DFT results

Q: What does r2SCAN+D4 with the RPA's correction give for a neutral S vacancy in BiOS (space group I4/mmm)?
A: The RPA-corrected sulfur vacancy formation energy is 0.77 eV.

Q: What does r2SCAN with the RPA's correction give for a neutral S vacancy in BaGa₂GeS₆ (space group P1)?
A: The RPA-corrected sulfur vacancy formation energy is 1.96 eV.